Q: What does HSE06 give for V₂SiO₅ [Fddd, orthorhombic] (temperature: 600) (remark: without scattering by spins)?
A: The BTE-calculated κ_latt in the direction of easiest heat flow at 600 K (DFT-HSE06) is 9.32 W/m·K, the directionally averaged lattice thermal conductivity κ_L of the isotopically pure crystal at 600 K from the HSE06 phonon BTE is 7.62 W/m·K, the lattice contribution to the a-axis thermal conductivity at 600 K (HSE06 + BTE) is 9.32 W/m·K, the κ_L along b at 600 K (BTE, HSE06) is 9.19 W/m·K and the HSE06 lattice thermal conductivity κ_lat in the c direction at 600 K from the phonon Boltzmann equation is 4.33 W/m·K.